{"compound": "monoclinic C18H17ClFNOS", "space_group": "P2_1", "method": "r2SCAN+rVV10", "electron mass (along [101]) [m_e]": 3.6, "electron mass (along b) [m_e]": 7.0}
{"compound": "triclinic HLiO5PSn", "space_group": "P-1", "method": "r²SCAN", "electron mass (at 27° from [111]) [m_e]": 0.66, "electron mass (at 20° from [1−10]) [m_e]": 1.3, "electron mass (at 9° from [10−1]) [m_e]": 1.8}
{"compound": "rhombohedral Cl3InNa", "space_group": "R3", "method": "r2SCAN+rVV10", "electron mass (in the ab plane) [m_e]": 2.2, "electron mass (along c) [m_e]": 1.8}
{"compound": "monoclinic FrLiO3Pb", "space_group": "P2_1/m", "method": "r²SCAN", "electron mass (along b) [m_e]": 0.37, "electron mass (normal to the bc plane) [m_e]": 0.39, "electron mass (along c) [m_e]": 0.46}
{"compound": "Nb-1212 (Cu2GdNbO8Sr2)", "space_group": "I4/mcm", "method": "r²SCAN", "electron mass (in the ab plane) [m_e]": 0.77, "electron mass (along c) [m_e]": 7.0}
{"compound": "Nb2Ru3Sn2", "space_group": "R3m", "method": "r²SCAN", "electron mass (in the ab plane) [m_e]": 0.33, "electron mass (along c) [m_e]": 0.26}
{"compound": "tetragonal Cs2Cu2Se4Ti", "space_group": "P4_2/mcm", "method": "r2SCAN+rVV10", "electron mass (in the ab plane) [m_e]": 0.83, "electron mass (along c) [m_e]": 1.9}
{"compound": "rhombohedral BiCa3P", "space_group": "R-3c", "method": "r2SCAN+rVV10", "electron mass (in the ab plane) [m_e]": 0.19, "electron mass (along c) [m_e]": 0.15}
{"compound": "monoclinic Be2F7Li2Rb", "space_group": "P2_1/c", "method": "r²SCAN", "electron mass (at 3° from a) [m_e]": 0.61, "electron mass (along b) [m_e]": 0.64, "electron mass (at 3° from the normal to the ab plane) [m_e]": 0.65}
{"compound": "triclinic C16H13ClINO", "space_group": "P-1", "method": "r2SCAN+rVV10", "electron mass (at 15° from a) [m_e]": 2.9, "electron mass (at 23° from [1−1−1]) [m_e]": 6.2, "electron mass (at 20° from [01−1]) [m_e]": 20}
{"compound": "tetragonal Bi2CaRb2Yb", "space_group": "P-4m2", "method": "r2SCAN+rVV10", "electron mass (in the ab plane) [m_e]": 0.37, "electron mass (along c) [m_e]": 0.56}
{"compound": "monoclinic BrMoO4Sc", "space_group": "C2/m", "method": "r²SCAN", "electron mass (along b) [m_e]": 0.98, "electron mass (at 3° from a) [m_e]": 1.2, "electron mass (at 3° from the normal to the ab plane) [m_e]": 6.3}
{"compound": "tetragonal Br2I3K3Na2", "space_group": "I4/mmm", "method": "r2SCAN+rVV10", "electron mass (in the ab plane) [m_e]": 0.40, "electron mass (along c) [m_e]": 0.44}
{"compound": "rhombohedral ordered GeTe0.5Se0.5", "space_group": "R3m", "method": "r2SCAN+rVV10", "electron mass (in the ab plane) [m_e]": 0.24, "electron mass (along c) [m_e]": 0.22}
{"compound": "triclinic dipotassium tetraborate (K2B4O7)", "space_group": "P-1", "method": "r²SCAN", "electron mass (at 8° from b) [m_e]": 0.60, "electron mass (at 13° from a) [m_e]": 0.62, "electron mass (at 12° from the normal to the ab plane) [m_e]": 0.71}
{"compound": "orthorhombic Co2F2O3Te", "space_group": "Pnma", "method": "r2SCAN+U", "electron mass (along a) [m_e]": 3.4, "electron mass (along b) [m_e]": 3.6, "electron mass (along c) [m_e]": 9.3}